Calculated properties

## CoNiInSb [P21], (100) surface, 14.6 Å film
DFT (LDA) results
remark: doubtful: it includes the strain energy of another functional's geometry
surface energy: 0.91 J/m2